Computed values

Calculations on a free-standing (111) film of 4 cation layers cut from polar orthorhombic (Pca21) HfO2 (polar axis c, with 4 H2O taken up on each face and 1 × (H⁺ taken off on the positive face and H⁺ added on the negative face) per 45 Å² cell) with r²SCAN+rVV10 (remark: not checked against measurements; some molecules are loosely bound and turn easily; sensitive to the arrangement of H) yield a vacuum level at the polarization's positive face minus that at its negative face of 0.85 eV.